Simulation summary

[HISS] rhombohedral AcGaF₆(112̄0) (space group R3̄m), 10.7 Å film: electron affinity (EA) = 1.99 eV
[N12] monoclinic PbCd₃S₄ (space group Cm): atomic volume = 25.8 Å^3/atom
[DFT-PBEsol] Sn3Ge5Si6 (space group P1), Ga substituting for Sn (next to 1 Ge, 1 Si and 2 Sn), 1 in 6: density of electronic states g(E) within roughly 0.4 eV on either side of the Fermi level = 0.099 states/eV per atom
[DFT-HSE06] Ca2Pt3Sb (space group R-3m), neutral Sb-on-Pt antisite, 24-atom cell: density of electronic states g(E) within roughly 0.4 eV on either side of the Fermi level = 0.321 states/eV per atom
[rev-vdW-DF2] monoclinic Pd₅Ag₂(001) (space group C2/c), 10.7 Å film: density of electronic states g(E) within roughly 0.2 eV on either side of the Fermi level = 1.585 states/eV per atom
[PBEsol+DMFT] Ni2GaS3 (space group Cc), (010) surface, 5.4 Å film: theoretical bandgap energy = 0.00 eV
[DFT-HSE06] trigonal TiTaSi (space group P31m): density of electronic states g(E) within roughly 0.4 eV on either side of the Fermi level = 0.586 states/eV per atom
[DFT-r2SCAN] triclinic K₄In₃GaS₈ (space group P1): electron band mass = 0.36 m_e